HSE06-D3(BJ)//r²SCAN+rVV10 predicts that the reaction CH3* + H* → CH4(g) (recombinative desorption) at two top atoms that face each other across a trough (Ga-CH3 and P-H) on (110)-oriented GaP surface, otherwise free of adsorbates (simulation cell of area 1.25 nm²) (remark: its k-points omit Γ, so the gap may be too wide) has a lowest unoccupied level of the slab (after the step, with any gaseous product gone, relative to vacuum) of -3.69 eV.
HSE06 predicts that Sb on Hf's site in HfZrO4 (space group Pc) (net spin 0 μB at charge -3 and 1 μB at charge -4, in a metastable form at charge -4) (remark: one charge is never the lowest (negative U); the same atoms are lower as another defect; from an extrapolated curve; such barriers missed their lab check, and real ones can be far lower) has a classical capture barrier from the configuration-coordinate curves (electron capture at charge -3) of 0.34 eV and a Marcus capture barrier (electron capture at charge -3) of 0.33 eV.
rev-vdW-DF2 on r²SCAN+rVV10 geometries gives the reaction Si-O + HCl → Si-Cl + H-O of one molecule with one Si-O bond in Hf2Si2O5N2 (amorphous) (for one 1.7 Å bond taken as typical, between an attacked Si with 3 O and 1 N nearest neighbours and a leaving O with 2 Si and 1 Hf at 121° and 127° to the bond) (remark: the same calculation in r2SCAN+rVV10 missed its lab check on reaction energies; a learned potential made the glass; other bonds change too; the search is unsure in glasses with a metal; the molecule splits at another bond first) a reaction energy (from the free gas and the empty glass, negative if favourable) of 2.75 eV.
RPBE//rev-vdW-DF2 predicts that adsorbed CHCCHC on θ-CuAl2(101) with mixed Al/Cu termination (remark: the same calculation in rev-vdW-DF2 missed its lab check) has a formation energy (against CH4(g) and H2(g)) of 7.80 eV.
r²SCAN molecular dynamics gives the recoil ejection of HCl from the surface of hydroxylated monoclinic HfO2(001), with 7.6 bridging OH per nm², then modified (added HCl: 7.6 per nm²) (0.3624 eV recoil of HCl as a whole along the outward surface normal, no covalent bonds to the surface, Cl outermost, 1.06 nm² cell, 0 K, single trajectory) a magnetic moment within the HCl's atomic spheres (at 38.8 fs) of 0.00 μB, a magnetic moment within the HCl's atomic spheres (at 83.8 fs) of 0.00 μB and a magnetic moment within the HCl's atomic spheres (at 139.3 fs) of 0.00 μB.
a mean-field microkinetic model on optB88-vdW//rev-vdW-DF2 (worse than guessing on published processes) gives two-step (AB) thermal ALD of W on single-crystal W(110), A = WCl5, B = Si2H6 (doses: 10 Pa for 2 s then 100 Pa for 10 s, with 5 s purges) (remark: this model missed its lab check; some by-products' volatility is assumed; self-limited growth; the outcome rests on a by-product's vapour pressure, which is very unsure) a net W growth per cycle (200 °C) of 3.3 atoms/nm².
PBEsol predicts that diffusion of the pair of substitutional Co and a vacancy on Si sites along the (114)[1-10] symmetric tilt grain boundary in C11b WSi2 (remark: not checked against measurements) has a segregation energy from the same defect in bulk WSi2 (negative if bound) of -4.72 eV.
r²SCAN ΔSCF on r²SCAN+rVV10 geometries predicts that a Cl atom (bonded to Si, and to Al of the surface) of intact adsorbed SiH2Cl2 on pristine am-Al2O3 surface (coverage = 0.90/nm2) (remark: its lab check passed, but had no case like this; one small patch, and a learned potential made the glass; at best metastable, as a reacted form is lower) has a core-level Cl 2p3/2 binding energy (from the vacuum level of the adsorbate-free surface, calibrated to one measured line) of 206.82 eV.
HSE06 predicts that a Si dangling bond (backed by three O) near the interface of SiO2 on Si0.75Ge0.25(110) strained to Si (4.3 Å into the amorphous SiO2 from interface 2, total charge 0, reaction: Si-H + NH3 → Si-NH2 + H2) (remark: one path at one site in one model; an end point may not be fully relaxed; may include a change elsewhere in the stack; the path dips below its end; not checked against measurements) has an energy of the final state relative to the neutral passivated site alone and NH3 in the gas of 0.27 eV.
r2SCAN gives a missing N atom next to H at an interstitial site in cubic BN (charge +2, C3v symmetry, atom: the defect's H, with 1 B as neighbours) (remark: the H fills the vacancy) a single-atom (Einstein) wavenumber (stiffest axis, with all other atoms held) of 1179 cm-1, a single-atom (Einstein) wavenumber (middle axis, with all other atoms held) of 1020 cm-1 and a single-atom (Einstein) wavenumber (softest axis, with all other atoms held) of 1010 cm-1.
optB88-vdW//rev-vdW-DF2 gives SiCl4 on Si-terminated CoSi2(111) pre-covered with 3.4 EtCp nm⁻² (A = 1.49 nm²) (remark: the same calculation in rev-vdW-DF2 missed its lab check on clean surfaces; the layer has a lower arrangement that the search missed; the clean surface's cell may differ in width) a change in adsorption energy from the clean surface (positive if weaker) of -0.03 eV.
r²SCAN+rVV10 predicts that the removal of one surface atom as GaH3(g) on initially bare GaAs(110), after adsorbing 11.8 H per nm² (1.35 nm² cell) (remark: not checked against measurements; a rebuilt layer, which a real surface needn't reach; an upper bound) has a removal energy (at the easiest site found, with any ligands taken from the surface) of 2.74 eV.